DFT results

r2SCAN predicts that Ca₂YAgS₄ (space group P2/m) has a nearest neighbours (Y–S) of 2.74 Å, a nearest neighbours (Ca–S) of 2.78 Å and a nearest neighbours (Ag–S) of 2.83 Å.